DFT results

| Formula | Space group | System | Method | Remark | Result |
|---|---|---|---|---|---|
| D03 Mg$_3$Pr | - | - | mBEEF | - | largest on-site spin moment 2.297 μ_B |
| NbMnIrAl (110) | F$\bar{4}$3m, no. 216 | 8.6 Å thick layer | hybrid DFT (HSE06) | - | largest on-site spin moment 4.223 μ_B |
| Co$_3$CdN | Pm$\bar{3}$m, no. 221 | - | hybrid DFT (HSE06) | - | largest on-site spin moment 1.405 μ_B |
| Ba3SrTa2O9 | P-3m1 | Ir substituting for Ta, 1 in 4 | DFT (r2SCAN) | doubtful | largest on-site spin moment 0.937 μ_B |
| Co$_3$Ni (111) | Pm$\bar{3}$m, no. 221 | 6.0 Å thick layer | LDA+SOC | - | largest on-site spin moment 1.636 μ_B; maximum absolute site-resolved orbital moment m$_{orb}$ 0.075 μ_B |
| samarium oxyfluoride (SmOF) | R$\bar{3}$m, no. 166 | - | hybrid DFT (HSE06) | - | largest on-site spin moment 4.933 μ_B |
| Fe2Nb2O7 | C2/m | (010) surface, 8.1 Å film | HSEsol | - | largest on-site spin moment 3.509 μ_B |
| MoO2 | - | (111) film, about 8 Å thick | DFT (LDA) | doubtful | largest on-site spin moment 1.478 μ_B |